At the r²SCAN+D3(BJ)-ATM level, monoclinic Ag2VPO6 [C2/m] (at a pressure of 2 GPa) shows a one-third of the trace of the high-frequency dielectric tensor of 4.694 and a long-wavelength index of refraction (isotropic average) of 2.167. At the PBEsol level, CV2 [P-3m1] (+1.2% uniaxial strain along [11-20]) (remark: doubtful: the cells may differ in a second way, such as a distortion that only some of them made, so their differences needn't come from the stated change; without LO-TO splitting) shows a highest phonon wavenumber at q = 0 (without LO–TO splitting) of 745 cm⁻¹. At the DD-RSH-CAM level, BaCaAg4S4 [C2/m] shows a computed band gap of 2.13 eV. At the LDA level, ZrIrAgIn [F-43m] shows a N(E) within ~0.2 eV of EF of 0.718 states/eV per atom and an average Fermi velocity of 3.752 10⁵ m/s. According to r2SCAN, orthorhombic V6Cr3Mo [Amm2] has a density ρ of 7.226 g/cm^3, a mean NN distance of 2.521 Å, a unit-cell edge length a of 4.167 Å, a lattice parameter b of 4.175 Å, a lattice parameter c of 14.73 Å and a mean Cr–neighbor distance (8 nearest neighbors) of 2.534 Å. According to PBEsol, orthorhombic Ag4Al [Immm] (at a pressure of 15 GPa) has a N(E) within ~0.2 eV of EF of 0.232 states/eV per atom. According to HSE06, cubic Gd3ScO [Pm-3m] (-1.2% (001) biaxial strain) (remark: not the ground state) has a mean atomic volume of 24.5 Å^3/atom. According to HSE06, BaZnOPo [P63mc] has a computed band gap of 1.83 eV. At the r2SCAN level, trigonal Mg5CdO6 [P-3m1] shows a ΔEf of -2.65 eV per atom. At the mTASK level, trigonal HgZn3Se3Te [P3m1] shows a computed lowest direct band-gap energy E_dir of 0.594 eV. According to BLYP, MoPt2-type WPt2 has a lowest zone-center optical phonon frequency (negative if imaginary) of 92.97 cm⁻¹. According to r2SCAN, monoclinic GaAl3As2PSb [Pm] has a mean atomic volume of 23.8 Å^3/atom. According to SCAN, orthorhombic Al2BN2P [Imm2] (remark: doubtful: it includes the strain energy of another functional's geometry) has a ΔEf of -1.00 eV per atom. At the r²SCAN+rVV10 level, hexagonal Hg2Al [P6_3mc] shows a mean atomic volume of 22.3 Å^3/atom. At the MACE-MPA-0 (machine-learned potential) level, cubic Mg5Cd3C4 [P-43m] shows a mean atomic volume of 15.0 Å^3/atom. At the PBEsol level, monoclinic MgGa2Se2Te2 [C2] ((100)-plane biaxial strain: +2%, cell clamped out of plane) shows a static dielectric constant κ of 11.0.